First-principles data

HgZn7Se7S (space group Pm) | DFT-PBE | heat of formation: -0.63 eV atom⁻¹